Computed values

According to r2SCAN meta-GGA, Li2PdAuCd4 (#123) has an orbital-resolved DOS at E_F for Pd 4d (eV⁻¹ per Pd atom) of 0.15, an orbital-resolved DOS at E_F for Au 5d (eV⁻¹ per Au atom) of 0.049 and an orbital-resolved DOS at E_F for Cd 4d (eV⁻¹ per Cd atom) of 0.005. At the r²SCAN+rVV10 level, Cs5SiAs3 (#62) shows a ΔH_f of -0.63 eV atom⁻¹.